ε-Fe3N
functional: PBE
net spin moment: 1.5 μB/atom
experimental value: saturation moment per atom = 1.51 μB (average per Fe atom)

SrRh6Tl4 in P-6m2, no. 187
functional: r2SCAN
net spin moment: 0.0 μB/atom

beta-Sb2O3
functional: r²SCAN+D4
net spin moment: 0.0 μB/atom

MgMoN2 in P6_3/mmc, no. 194
functional: PBE
net spin moment: 0.0 μB/atom

Mn2RuPd6Pt3 in P-3m1
functional: r2SCAN
net spin moment: 1.1 μB/atom

RbVMo2O8 in P-3m1, no. 164
functional: r2SCAN
remark: the magnetic order is undecided
net spin moment: 0.2 μB/atom

RbCrTi3O8 in P1, no. 1
functional: r²SCAN+rVV10
remark: the magnetic order is undecided
net spin moment: 0.2 μB/atom

Pb2LuTaO6 in I4, no. 79
functional: r²SCAN+rVV10
net spin moment: 0.0 μB/atom

Li2Mn2GaTe5 in C2
functional: r2SCAN
net spin moment: 0.9 μB/atom

Ca5Mn3As2F10 in Cm
functional: r²SCAN+U
remark: the magnetic order is undecided
net spin moment: 0.2 μB/atom

RhTe6Br3 in R-3c, no. 167
functional: r²SCAN+rVV10
net spin moment: 0.0 μB/atom

TmPaO4 in P4/mmm, no. 123
functional: r2SCAN
remark: 4f moments left out
net spin moment: 0.0 μB/atom

GdAg6In in Fm-3m, no. 225
functional: r2SCAN
net spin moment: 0.0 μB/atom

Be2PO2F5 in P1
functional: PBE
net spin moment: 0.0 μB/atom

Li2Mn4CdP4 in P-4m2, no. 115
functional: r2SCAN
net spin moment: 0.0 μB/atom

ordered PtSn0.5Si0.5 in P2_1/m, no. 11
functional: r2SCAN
net spin moment: 0.0 μB/atom